| Crystal | System | Functional | Remark | Isotropic ²⁹Si hyperfine coupling a [MHz] | Axial ²⁹Si hyperfine coupling b (A∥ = a + 2b) [MHz] |
|---|---|---|---|---|---|
| diamond cubic Si | point defect Pd_Si, charge -1, spin 1/2, about C1 symmetry, nucleus: Si with 4 Si at 2.34 to 2.36 Å, 3.85 Å from the atom with the most spin | r2SCAN on HSE06 geometries | not the lowest state that a search found; the ground state is unsure; rough, as it's sensitive to the k-mesh; the isotropic part lacks core polarization | -25.7 | -3.02 |